Ba4SrCaO6 (space group C2/m) / RS-DDH / calculated energy gap 4.2 eV
Sc2InAl5N8 (space group Pm), neutral N vacancy (site 5 of 8), 32-atom cell, from the pure elements / SevenNet-l3i5+D3(BJ) (machine-learned potential) / formation energy 2.1 eV
KMgCuS2 (space group P-1), point defect Bi_{S}, 1 in 12 / TASK / calculated largest gap near EF 2.162 eV / calculated highest occupied to lowest unoccupied eigenvalue gap 0.794 eV
CrAl3 (space group P63/mmc) / PBEsol+SOC / calculated energy gap 0.0 eV
SnSCNF (space group Pnma), neutral point defect V_{Sn}, 40-atom cell / HSE12+SOC / calculated largest gap near EF 2.766 eV / calculated highest occupied to lowest unoccupied eigenvalue gap 0.706 eV
Au2CuSn3 (space group C2/m), (100) surface, 19.5 Å film / PBEsol / surface energy 0.9 J m⁻²
V2Ga, (110) film, about 11 Å thick, with Sn for the outermost Ga / LDA / magnetization M 0.1 μ_B/atom
RaCoO6At (space group P312) / PBEsol / orientationally averaged effective hole mass (harmonic average) 2.913 m₀ / G_VRH 38.05 GPa / Young's modulus (Voigt–Reuss–Hill average) 100.5 GPa / elastic modulus C11 177.7 GPa / elastic modulus C12 87.02 GPa
FePdSb4(001) surface (space group P21/c), 12.8 Å film / HSE06 / WF 4.2 eV
Zr3Ti3NiSb2 (space group P31m), neutral point defect V_{Ti}, 27-atom cell, from the pure elements / r²SCAN+rVV10 / formation energy 2.7 eV
palladium triphosphide (space group Im-3), point defect Se_{P}, 1 in 24 / r2SCAN / substitution energy 0.8 eV
copper (space group C2/m), point defect Pt_{Cu} (site 1 of 2), 1 in 27 / r2SCAN / average DOS within approximately ±0.4 eV of the Fermi level 0.271 states/eV per atom
Ba2BiSbO6 (space group C2/m) / r2SCAN / E_f -2.2 eV per atom
CoPt2(110) surface (space group I4/mmm), 5.7 Å film / r2SCAN / average distance from each atom to its closest neighbor 2.599 Å / film thickness measured between the outermost atomic centers 3.781 Å / shortest interatomic contact 2.569 Å
La2Au3AgAl4 (space group C222), point defect In_{Al} (site 2 of 3), 1 in 12 / HISS / average DOS within approximately ±0.4 eV of the Fermi level 0.407 states/eV per atom
Fr2CuF6 (space group Fm-3m), neutral H interstitial, 36-atom cell / r²SCAN+rVV10 (remark: doubtful: the cells may differ in a second way, such as a distortion that only some of them made, so their differences needn't come from the stated change) / average DOS within approximately ±0.4 eV of the Fermi level 0.230 states/eV per atom
Hg4Zn3Te7 (space group Cm) / optB88-vdW / calculated highest occupied to lowest unoccupied eigenvalue gap 0.000 eV
Pt5AgZn6 (space group Cmmm) / r2SCAN / atomic volume 14 Å³/atom
BaLa2MnS5 (space group I4/mcm) / PBEsol+DMFT (remark: not the ground state) / largest long-lived d-shell local moment in the paramagnetic state 4.557 Bohr magnetons / maximum instantaneous local moment of a d shell 4.606 Bohr magnetons
MgPt3 (space group Pm-3m) / r2SCAN / average DOS within approximately ±0.4 eV of the Fermi level 0.732 states/eV per atom
A15 Mo3Sn (space group Pm-3n), point defect Si_{Sn}, 1 in 8 / mBEEF / average DOS within approximately ±0.4 eV of the Fermi level 0.548 states/eV per atom
CaPdCuZn (space group R3m), (11-20) surface, 4.3 Å film / vdW-DF-C09 / average DOS within approximately ±0.2 eV of the Fermi level 0.385 states/eV per atom
YbCr2Si2 (space group I4/mmm), point defect Ca_{Yb}, 1 in 5 / PBEsol+SOC (remark: 4f moments left out) / average DOS within approximately ±0.4 eV of the Fermi level 0.865 states/eV per atom / net μ_spin per cell 1.887 Bohr magnetons / maximum spin magnetic moment on a single atom 0.205 Bohr magnetons / maximum absolute m_orb over all atomic sites 0.002 Bohr magnetons
Pd6Cu2Ge(10-10) surface (space group P-62m), 12.5 Å film / HSE03 (remark: doubtful: it includes the strain energy of another functional's geometry) / surface energy 1.2 J m⁻²